| Formula | System | Theory | Remark | Result |
|---|---|---|---|---|
| cleavage of the Pt(CH3)2–cod bond of adsorbed Pt(CH3)2(cod) on the (111) surface of Pt | cod: 1,5-cyclooctadiene | harmonic transition-state theory on rev-vdW-DF2 | this method missed its lab check on barriers; it probably has a faster way to split; no saddle, and the path may rise further | log10(kf/s⁻¹) at 200 °C 10.9; log10(kf/s⁻¹) at 300 °C 11.5; log10(kf/s⁻¹) at 400 °C 12.0; log10 of the reverse rate coefficient in s⁻¹ per surface site at 300 °C, for unit coverages of the reacting species 5.1; log10 of the probability of reaction per surface impingement from the gas at 300 °C 0.0 |
| the reaction Al(CH3)2Cl* → Al(CH3)2* + Cl* on Al/Ir-terminated IrAl(110) precovered with 9.8 F per nm² | 1.02 nm² cell | harmonic transition-state theory on RPBE//rev-vdW-DF2 | the surface itself rearranges; the layer rearranges into a higher form than its reference, and a lower one may exist; an adsorbed state may be short-lived; it may split as it lands; the layer has a lower arrangement that the search missed; the saddle has no imaginary mode on a rigid slab; the search may have missed a lower arrangement of the layer; may include a further rebuilding of the surface; may be too fast, as any rise to the separated fragments isn't counted | log10(kf/s⁻¹) at 200 °C 11.5; log10(kf/s⁻¹) at 300 °C 11.6; log10(kf/s⁻¹) at 400 °C 11.7 |